ZrPt7Ge2 (zirconium platinum germanide) (I4/mmm, tetragonal) was studied in DFT-PBEsol, where its electronic density of states near the Fermi level (within about 0.2 eV) equals 0.268 states/eV per atom, its Voigt–Reuss–Hill shear modulus equals 75.13 GPa, its Hill-averaged Young's modulus equals 202.2 GPa, its C11 equals 306.9 GPa, its C12 equals 192.2 GPa and its C13 equals 176.4 GPa.
Within DFT (r2SCAN), a neutral Ba vacancy (14-fold site) in Ba2ZrTiN4 (P4mm) (32-atom cell) (remark: doubtful: the moment doesn't fit the electron count, so bands are partly filled on this k-mesh) is found to have a total spin moment ms of the cell of 1.302 Bohr magnetons and a highest spin magnetic moment among all atomic sites of 0.117 Bohr magnetons.
Within SCAN, the (11-20) surface of Cd2HgS3 (P3m1) (6.2 Å film) is found to have an ionization potential (IP) of 5.99 eV.
Within PBEsol+DMFT, a Zn_{Mn} center in MnFeAs (manganese iron arsenide) (F-43m, cubic) (1 in every 8 substituted) is found to have a maximum dynamically screened moment of a d shell in the paramagnetic state of 3.073 Bohr magnetons and a max. d-shell μ_inst of 3.369 Bohr magnetons.
Within r2SCAN-L, the Pd-Cu-In compound Pd2CuIn (I4/mmm, tetragonal) (remark: doubtful: it includes the strain energy of another functional's geometry) is found to have an E_form of -0.40 eV per atom.
Within rSCAN, KTlTe2 (potassium thallium telluride) (I4/mcm, tetragonal) (remark: doubtful: it includes the strain energy of another functional's geometry) is found to have an E_form of -0.65 eV per atom.
Within BEEF-vdW, the Ti-Au-Zn compound TiAuZn2 (F-43m, cubic) is found to have an electronic density of states near the Fermi level (within about 0.2 eV) of 0.519 states/eV per atom and a Fermi-surface average of vF of 3.869 10⁵ m/s.
Within revTPSS, ordered Ba1.5Ca0.5PdO3 (C2, monoclinic) is found to have a calculated bandgap of 0.59 eV.